Computed values

Zn8SO7 in P3m1 / LDA (remark: doubtful: it includes the strain energy of another functional's geometry) / ΔH_mix relative to ZnO (P63mc) and ZnS (P63mc) 44.17 meV atom⁻¹